Simulation summary

Mobile holes (h⁺) in B1 YN was studied in HSE06 + spin-orbit coupling, where its thermoelectric power (TEP) at 300 K with doping of 1e+18 per cubic centimetre equals 494 uV/K, its thermoelectric power (TEP) at 300 K with doping of 1e+19 per cubic centimetre equals 300 uV/K, its thermoelectric power (TEP) at 300 K with doping of 1e+20 per cubic centimetre equals 139 uV/K and its thermoelectric power (TEP) at 300 K with doping of 1e+21 per cubic centimetre equals 42 uV/K.
Holes in Ca2HfTiO6 (space group P21/c) was studied in HSE06 + spin-orbit coupling, where its thermoelectric power (TEP) at 300 K with doping of 1e+18 per cubic centimetre equals 593 uV/K, its thermoelectric power (TEP) at 300 K with doping of 1e+19 per cubic centimetre equals 397 uV/K, its thermoelectric power (TEP) at 300 K with doping of 1e+20 per cubic centimetre equals 220 uV/K and its thermoelectric power (TEP) at 300 K with doping of 1e+21 per cubic centimetre equals 105 uV/K.
Within HSE06 + spin-orbit coupling, mobile holes (h⁺) in Ga3VO7 (space group R3m) is found to have a thermoelectric power (TEP) at 300 K with doping of 1e+18 per cubic centimetre of 686 uV/K, a thermoelectric power (TEP) at 300 K with doping of 1e+19 per cubic centimetre of 488 uV/K, a thermoelectric power (TEP) at 300 K with doping of 1e+20 per cubic centimetre of 292 uV/K and a thermoelectric power (TEP) at 300 K with doping of 1e+21 per cubic centimetre of 116 uV/K.
Electrons in CaSnSeS (space group Pmm2) was studied in HSE06 + spin-orbit coupling, where its thermoelectric power (TEP) at 300 K with doping of 1e+18 per cubic centimetre equals -237 uV/K, its thermoelectric power (TEP) at 300 K with doping of 1e+19 per cubic centimetre equals -92 uV/K and its thermoelectric power (TEP) at 300 K with doping of 1e+20 per cubic centimetre equals -52 uV/K.
Within HSE06 + spin-orbit coupling, free carriers (electrons) in BaLaAgSe3 (space group Cmcm) is found to have a thermoelectric power (TEP) at 300 K with doping of 1e+18 per cubic centimetre of -451 uV/K, a thermoelectric power (TEP) at 300 K with doping of 1e+19 per cubic centimetre of -256 uV/K, a thermoelectric power (TEP) at 300 K with doping of 1e+20 per cubic centimetre of -93 uV/K and a thermoelectric power (TEP) at 300 K with doping of 1e+21 per cubic centimetre of -25 uV/K.
Holes in BaAu2O4 (space group I41/a) was studied in r2SCAN + spin-orbit coupling (remark: The holes are so heavy that they may hop rather than move in bands, which the calculation assumes), where its thermoelectric power (TEP) at 300 K with doping of 1e+18 per cubic centimetre equals 713 uV/K, its thermoelectric power (TEP) at 300 K with doping of 1e+19 per cubic centimetre equals 516 uV/K, its thermoelectric power (TEP) at 300 K with doping of 1e+20 per cubic centimetre equals 328 uV/K and its thermoelectric power (TEP) at 300 K with doping of 1e+21 per cubic centimetre equals 177 uV/K.
Holes in Sr2MgAsP (space group Cmc21) was studied in r2SCAN + spin-orbit coupling, where its thermoelectric power (TEP) at 300 K with doping of 1e+18 per cubic centimetre equals 474 uV/K, its thermoelectric power (TEP) at 300 K with doping of 1e+19 per cubic centimetre equals 280 uV/K, its thermoelectric power (TEP) at 300 K with doping of 1e+20 per cubic centimetre equals 118 uV/K and its thermoelectric power (TEP) at 300 K with doping of 1e+21 per cubic centimetre equals 41 uV/K.
Electrons in CaWO4 (space group I41/a) was studied in r2SCAN + spin-orbit coupling, where its thermoelectric power (TEP) at 300 K with doping of 1e+18 per cubic centimetre equals -674 uV/K, its thermoelectric power (TEP) at 300 K with doping of 1e+19 per cubic centimetre equals -476 uV/K, its thermoelectric power (TEP) at 300 K with doping of 1e+20 per cubic centimetre equals -282 uV/K and its thermoelectric power (TEP) at 300 K with doping of 1e+21 per cubic centimetre equals -122 uV/K.